Simulation summary

When monoclinic HgZn₂SeTe₂ [P2] is calculated with PET-OMat-S (machine-learned potential), the volume per atom is 26.7 Å^3/atom.